First-principles data

monoclinic HfO2 [P21/c], S on O's site next to W on Hf's site, charge +1, spin 1/2, on the O site with 4 Hf at a mean 2.20 Å, about C1 symmetry, nucleus: O with 1 W at 1.95 Å and 2 Hf at 2.10 Å, 1.95 Å from the atom with the most spin / r2SCAN on HSE06 geometries (remark: in a test radical the isotropic part was over 25% off the all-electron value) / Fermi contact hyperfine coupling a_iso of ¹⁷O: -2.87 MHz / anisotropic part b of the ¹⁷O hyperfine interaction (A∥ = a_iso + 2b): -5.15 MHz
monoclinic ZrO2 [P21/c], Ga on Zr's site next to Ti on Zr's site, charge 0, spin 1/2, about C1 symmetry, nucleus: O with 3 Zr at 2.05 to 2.15 Å, 2.66 Å from the atom with the most spin / DD-PBE0 on HSE06 geometries (remark: a lower, rearranged state exists) / Fermi contact hyperfine coupling a_iso of ¹⁷O: -3.43 MHz / anisotropic part b of the ¹⁷O hyperfine interaction (A∥ = a_iso + 2b): -4.35 MHz / nuclear quadrupole coupling constant of ¹⁷O: -0.86 MHz / N↑ − N↓ in the atom's Voronoi cell: 0.023 electrons